First-principles data

formula; symmetry; theory; Co–Ga nearest-neighbor distance [Å]; Fe–Ga nearest-neighbor distance [Å]; Fe–Ge nearest-neighbor distance [Å]
GaCoFeGe; F4̄3m; r2SCAN; 2.49; 2.49; 2.49